{"compound": "Ti2ReB2", "space_group": "P4/mbm", "method": "r2SCAN", "elastic constant (C11) [GPa]": 564, "elastic constant (C12) [GPa]": 122, "elastic constant (C13) [GPa]": 137, "elastic constant (C33) [GPa]": 454, "elastic constant (C44) [GPa]": 212, "elastic constant (C66) [GPa]": 202}
{"compound": "SrLaMo2O8", "space_group": "I-4", "method": "r2SCAN+U", "elastic constant (C11) [GPa]": 162, "elastic constant (C12) [GPa]": 96.5, "elastic constant (C13) [GPa]": 56.3, "elastic constant (C33) [GPa]": 125, "elastic constant (C44) [GPa]": 35.1, "elastic constant (C66) [GPa]": 50.5}
{"compound": "barium copper sulfur fluoride", "space_group": "P4/nmm", "method": "r2SCAN", "elastic constant (C11) [GPa]": 114, "elastic constant (C12) [GPa]": 35.8, "elastic constant (C13) [GPa]": 51.8, "elastic constant (C33) [GPa]": 95.2, "elastic constant (C44) [GPa]": 38.4, "elastic constant (C66) [GPa]": 21.1}
{"compound": "C14H14CdO8", "space_group": "P-1", "method": "r2SCAN+rVV10", "elastic constant (C24) [GPa]": -7.6, "elastic constant (C25) [GPa]": 1.3, "elastic constant (C26) [GPa]": -1.1, "elastic constant (C34) [GPa]": -25.8, "elastic constant (C35) [GPa]": 1.8, "elastic constant (C36) [GPa]": -1.1}
{"compound": "tungsten sulfoselenide", "space_group": "P-6m2", "method": "r2SCAN+rVV10", "elastic constant (C11) [GPa]": 230, "elastic constant (C12) [GPa]": 50.1, "elastic constant (C13) [GPa]": 10.4, "elastic constant (C33) [GPa]": 48.5, "elastic constant (C44) [GPa]": 16.1}
{"compound": "Ba6PtAg2", "space_group": "P21/c", "method": "r2SCAN", "elastic constant (C11) [GPa]": 24.1, "elastic constant (C12) [GPa]": 9.9, "elastic constant (C13) [GPa]": 8.5, "elastic constant (C22) [GPa]": 27.4, "elastic constant (C23) [GPa]": 12.2, "elastic constant (C33) [GPa]": 19.7}
{"compound": "Ta4CrMn3", "space_group": "P4/mmm", "method": "r2SCAN", "elastic constant (C11) [GPa]": 468, "elastic constant (C12) [GPa]": 137, "elastic constant (C13) [GPa]": 127, "elastic constant (C33) [GPa]": 440, "elastic constant (C44) [GPa]": 96.6, "elastic constant (C66) [GPa]": 96.6}
{"compound": "NiIr", "space_group": "I41/amd", "method": "r2SCAN", "elastic constant (C11) [GPa]": 405, "elastic constant (C12) [GPa]": 235, "elastic constant (C13) [GPa]": 224, "elastic constant (C33) [GPa]": 489, "elastic constant (C44) [GPa]": 178, "elastic constant (C66) [GPa]": 190}
{"compound": "antimony pentoxide", "space_group": "Cmmm", "method": "r2SCAN", "elastic constant (C44) [GPa]": 70.2, "elastic constant (C55) [GPa]": 67.5, "elastic constant (C66) [GPa]": 26.6}
{"compound": "LaPd5As", "space_group": "P4/mmm", "method": "r2SCAN", "elastic constant (C11) [GPa]": 171, "elastic constant (C12) [GPa]": 121, "elastic constant (C13) [GPa]": 99.3, "elastic constant (C33) [GPa]": 183, "elastic constant (C44) [GPa]": 28.9, "elastic constant (C66) [GPa]": 40.3}
{"compound": "Co7Pt3", "space_group": "C2/m", "method": "r2SCAN", "elastic constant (C11) [GPa]": 345, "elastic constant (C12) [GPa]": 175, "elastic constant (C13) [GPa]": 105, "elastic constant (C22) [GPa]": 275, "elastic constant (C23) [GPa]": 185, "elastic constant (C33) [GPa]": 363}
{"compound": "Ta3WSe8", "space_group": "Cm", "method": "r2SCAN+rVV10", "elastic constant (C11) [GPa]": 47.5, "elastic constant (C12) [GPa]": 11.6, "elastic constant (C13) [GPa]": 13.1, "elastic constant (C22) [GPa]": 180, "elastic constant (C23) [GPa]": 45.1, "elastic constant (C33) [GPa]": 175}
{"compound": "Rb2Rh(NO3)5·H2O", "space_group": "P-1", "method": "r2SCAN", "elastic constant (C44) [GPa]": 10.6, "elastic constant (C55) [GPa]": 10.8, "elastic constant (C66) [GPa]": 10.4, "elastic constant (C14) [GPa]": 3.5, "elastic constant (C15) [GPa]": -2.9, "elastic constant (C16) [GPa]": -1.8}
{"compound": "Sr2LaMoO6", "space_group": "C2/m", "method": "r2SCAN+U", "elastic constant (C11) [GPa]": 210, "elastic constant (C12) [GPa]": 67.8, "elastic constant (C13) [GPa]": 103, "elastic constant (C22) [GPa]": 197, "elastic constant (C23) [GPa]": 106, "elastic constant (C33) [GPa]": 209}
{"compound": "Sc3Bi2Se", "space_group": "C2/m", "method": "r2SCAN+rVV10", "elastic constant (C44) [GPa]": 56.9, "elastic constant (C55) [GPa]": 57.3, "elastic constant (C66) [GPa]": 42.7, "elastic constant (C15) [GPa]": -18.2, "elastic constant (C25) [GPa]": 18.6, "elastic constant (C35) [GPa]": 0.4}
{"compound": "AsP5", "space_group": "Cm", "method": "r2SCAN+rVV10", "elastic constant (C44) [GPa]": 53.5, "elastic constant (C55) [GPa]": 12.7, "elastic constant (C66) [GPa]": 14.0, "elastic constant (C15) [GPa]": 3.4, "elastic constant (C25) [GPa]": 2.3, "elastic constant (C35) [GPa]": 5.9}
{"compound": "Pd3AgZn", "space_group": "C2/m", "method": "r2SCAN", "elastic constant (C46) [GPa]": -8.4}
{"compound": "CsTaI6", "space_group": "C2/c", "method": "r2SCAN+rVV10", "elastic constant (C46) [GPa]": -0.8}
{"compound": "Y2Cu2O5", "space_group": "Pna21", "method": "r2SCAN", "elastic constant (C44) [GPa]": 49.6, "elastic constant (C55) [GPa]": 70.6, "elastic constant (C66) [GPa]": 34.3}
{"compound": "LiHoO2", "space_group": "P21/c", "method": "r2SCAN", "elastic constant (C44) [GPa]": 60.3, "elastic constant (C55) [GPa]": 63.6, "elastic constant (C66) [GPa]": 52.8, "elastic constant (C15) [GPa]": 39.3, "elastic constant (C25) [GPa]": 3.1, "elastic constant (C35) [GPa]": 26.7}
{"compound": "CsRbSnS3", "space_group": "C2/m", "method": "r2SCAN+rVV10", "elastic constant (C46) [GPa]": -0.8}
{"compound": "CuC2O2N2H10Cl2", "space_group": "P-1", "method": "r2SCAN+rVV10", "elastic constant (C45) [GPa]": 0.2, "elastic constant (C46) [GPa]": -6.1, "elastic constant (C56) [GPa]": -0.9}
{"compound": "Lu2WO6", "space_group": "P2/c", "method": "r2SCAN", "elastic constant (C46) [GPa]": -6.1}
{"compound": "tin(II) bromide", "space_group": "P63/m", "method": "r2SCAN+rVV10", "elastic constant (C11) [GPa]": 22.1, "elastic constant (C12) [GPa]": 7.2, "elastic constant (C13) [GPa]": 12.6, "elastic constant (C33) [GPa]": 38.6, "elastic constant (C44) [GPa]": 14.6}
{"compound": "Cu3RhO6", "space_group": "R3", "method": "r2SCAN", "elastic constant (C11) [GPa]": 332, "elastic constant (C12) [GPa]": 163, "elastic constant (C13) [GPa]": 154, "elastic constant (C33) [GPa]": 290, "elastic constant (C44) [GPa]": 94.3, "elastic constant (C14) [GPa]": -1.5}
{"compound": "hafnium titanate", "space_group": "Cmmm", "method": "r2SCAN", "elastic constant (C44) [GPa]": 91.2, "elastic constant (C55) [GPa]": 145, "elastic constant (C66) [GPa]": 47.0}
{"compound": "α-germanium telluride", "space_group": "R3m", "method": "r2SCAN+rVV10", "elastic constant (C11) [GPa]": 101, "elastic constant (C12) [GPa]": 18.9, "elastic constant (C13) [GPa]": 20.5, "elastic constant (C33) [GPa]": 40.3, "elastic constant (C44) [GPa]": 34.6, "elastic constant (C14) [GPa]": -21.0}
{"compound": "Ba4Pt3Zn", "space_group": "Pmm2", "method": "r2SCAN", "elastic constant (C44) [GPa]": 12.5, "elastic constant (C55) [GPa]": 15.0, "elastic constant (C66) [GPa]": 19.6}
{"compound": "Pt5GeSb", "space_group": "P4/mmm", "method": "r2SCAN", "elastic constant (C11) [GPa]": 262, "elastic constant (C12) [GPa]": 203, "elastic constant (C13) [GPa]": 167, "elastic constant (C33) [GPa]": 244, "elastic constant (C44) [GPa]": 6.1, "elastic constant (C66) [GPa]": 93.2}
{"compound": "Er2Cu2O5", "space_group": "Pna21", "method": "r2SCAN", "elastic constant (C11) [GPa]": 235, "elastic constant (C12) [GPa]": 80.5, "elastic constant (C13) [GPa]": 116, "elastic constant (C22) [GPa]": 210, "elastic constant (C23) [GPa]": 90.5, "elastic constant (C33) [GPa]": 233}
{"compound": "Sc2InC", "space_group": "P63/mmc", "method": "r2SCAN", "elastic constant (C11) [GPa]": 191, "elastic constant (C12) [GPa]": 57.0, "elastic constant (C13) [GPa]": 29.7, "elastic constant (C33) [GPa]": 197, "elastic constant (C44) [GPa]": 47.0}
{"compound": "Ca2CuGeSi2", "space_group": "Fmmm", "method": "r2SCAN", "elastic constant (C44) [GPa]": 38.6, "elastic constant (C55) [GPa]": 73.3, "elastic constant (C66) [GPa]": 37.5}